DFT results

According to HSE06+D3, monoclinic Mo₂WS₄Te₂ in Cm, No. 8 has a mean spacing of neighbouring layers of 6.675 Å. At the r2SCAN meta-GGA level, Nb_Sn in orthorhombic Sr₂SnO₄ (distrontium stannate) in Cmce, No. 64 (1 in 4) (remark: doubtful) shows a highest spin magnetic moment among all atomic sites of 0.535 μB. At the r²SCAN+D3(BJ)-ATM level, neutral Te_S (site 6 of 7) in trigonal Mo₂Ti₂S₇Te in P3m1, No. 156 (36-atom cell) shows a mean density of states in a window of roughly ±0.4 eV centred on E_F of 0.302 states/eV per atom, a spin polarisation near the Fermi level of 24.65 % and a highest spin magnetic moment among all atomic sites of 0.553 μB. According to PBEsol+D3(BJ), orthorhombic BiGa₂SbO₈ in Cmmm, No. 65 (remark: doubtful: it includes the strain energy of another functional's geometry) has a formation energy of -1.4 eV per atom. According to r²SCAN+rVV10, neutral Cuᵢ in monoclinic VB₂F₈ in C2/m, No. 12 (33-atom cell, from the pure elements) (remark: doubtful: it includes the strain energy of another functional's geometry) has an E_f of 3.6 eV. At the r²SCAN+rVV10 level, tetragonal In₂Ni₂Co₂ZrHf in P4̄m2, No. 115 shows a net magnetization of 0.5 μ_B/atom. According to MACE-MPA-0+D3(BJ) (machine-learned potential), a two-dimensional crystal of orthorhombic HgNO₃I in Pnma, No. 62 (1 layer) has an energy of cleavage of 0.3 J/m². At the r²SCAN+D4 level, the (10-10) surface of Cd2HgO3 in R-3m (5.9 Å film) shows an IP of 5.2 eV. At the r2SCAN meta-GGA level, tetragonal Al₈Ga₃InY₄ in I4/mmm, No. 139 shows a mean density of states in a window of roughly ±0.4 eV centred on E_F of 0.319 states/eV per atom and a ΔH_mix relative to YGaAl₂ (P4/mmm) and YInAl₂ (P4/mmm) of 3.033 meV per atom. At the HSE06 hybrid DFT level, the (010) surface of orthorhombic VZrHfN₃ in Imm2, No. 44 (6.7 Å film) (remark: doubtful: it includes the strain energy of another functional's geometry) shows a surface energy σ of 1.6 J/m². According to vdW-DF2, the (100) surface of tetragonal RuBaP in P4/nmm, No. 129 (6.0 Å film) has a work function of 3.3 eV. According to r²SCAN+SOC, trigonal Pd₇Pt₄Rh in P3̄m1, No. 164 has a mean density of states in a window of roughly ±0.4 eV centred on E_F of 1.537 states/eV per atom. At the HSE06 hybrid DFT level, a (100) surface slab of AgMgSr (about 8 Å thick (on the ordered crystal's own axes), with Cu for the outermost Ag) shows a calculated band gap of 0.0 eV. According to DFT (PBEsol), In_Pd (10-fold site) in hexagonal GaPdHf in P6̄2c, No. 190 (1 in 12) has a mean density of states in a window of roughly ±0.4 eV centred on E_F of 0.407 states/eV per atom. According to HSE06+D3(BJ), neutral Se_Pt (site 3 of 4) in trigonal Pt₂Se₃Te in P3m1, No. 156 (36-atom cell, from the pure elements) (remark: doubtful: it includes the strain energy of another functional's geometry) has an E_f of 1.8 eV. According to HSE06 hybrid DFT, the (101̄0) surface of hexagonal Sn₃Pt₂RhLa₃ in P6̄2m, No. 189 (13.1 Å film) has a calculated band gap of 0.0 eV. According to BEEF-vdW, the (101̄0) surface of hexagonal PbPdYb in P6̄2m, No. 189 (20.3 Å film) has a work function of 3.6 eV. According to DFT (PBEsol), neutral Va_Al (site 1 of 2) in rhombohedral SnAl₂ZnO₆ in R3, No. 146 (40-atom cell) has a calculated width of the largest electronic gap close to E_F of 2.431 eV and a calculated occupied-unoccupied gap of 0.000 eV. At the vdW-DF3-opt2 level, monoclinic Ga₂CuBa₈ in C2/m, No. 12 (remark: doubtful: it includes the strain energy of another functional's geometry) shows a formation energy of -0.2 eV per atom. At the HSEsol level, Cu_Pd in antiperovskite PdCo₃N (1 in 8) shows a mean density of states in a window of roughly ±0.4 eV centred on E_F of 0.184 states/eV per atom, a spin polarisation near the Fermi level of -64.68 %, a total magnetic moment per cell of 46.84 μB and a highest spin magnetic moment among all atomic sites of 2.008 μB. According to DFT-LDA, the (010) surface of orthorhombic NaNiO₂ (sodium nickel dioxide) in Pmmn, No. 59 (11.3 Å film) (remark: doubtful: it includes the strain energy of another functional's geometry) has a surface energy σ of 0.4 J/m². At the DFT (PBEsol) level, the (100) surface of CaCuAl in Pnma (3.5 Å film) shows a work function of 3.1 eV. According to HSE06 hybrid DFT, S_As (site 3 of 5) in monoclinic Al₃In₃PAs₅ in Pm, No. 6 (1 in 10) (remark: doubtful: it includes the strain energy of another functional's geometry) has an energy of substitution of 0.5 eV. At the PBEsol+DMFT level, a vanadium-for-Ta substitution (4-fold site) in triclinic W₂Ta₂S₇Te in P1, No. 1 (1 in 4) shows a highest long-lived on-site d-electron moment in the paramagnetic (PM) phase of 0.671 μB and a max. d-shell μ_inst of 1.915 μB. At the DFT (PBEsol) level, N_O (3-fold site) in rhombohedral Ni₄MgO₈ in R3̄m, No. 166 (12.5% N) shows a lattice parameter a of 5.603 Å, a c-axis length of 14.63 Å, an average bond length at the dopant site (3 nearest neighbors) of 1.875 Å and an atomic volume change ΔΩ/Ω_0 of -1.236 %. According to DFT-LDA, In_Sn in cubic SnZr₃ in Pm3̄m, No. 221 (1 in 8) (remark: doubtful: it includes the strain energy of another functional's geometry) has an energy of substitution of 0.4 eV. According to r2SCAN meta-GGA, orthorhombic Ni₅Fe₃ in Cmmm, No. 65 has a calculated band gap of 0.0 eV. According to r2SCAN meta-GGA, rhombohedral Mo₃V₄ in R3̄m, No. 166 has a mean density of states in a window of roughly ±0.4 eV centred on E_F of 0.945 states/eV per atom. At the r2SCAN meta-GGA level, tetragonal Al₃PdCo₂ in P4/mmm, No. 123 shows a lattice parameter a of 2.806 Å and a c-axis length of 9.346 Å. At the HISS level, orthorhombic Ru₃V in Cmcm, No. 63 shows a calculated band gap of 0.0 eV. At the r2SCAN meta-GGA level, the (100) surface of orthorhombic YNiO₃ (yttrium nickelate) in Pnma, No. 62 (11.0 Å film) shows a net magnetization of 0.2 μ_B/atom. According to DFT (PBEsol), the (101) surface of tetragonal Ta₄HfSi₃ in I4/mcm, No. 140 (4.5 Å film) has a work function of 4.2 eV.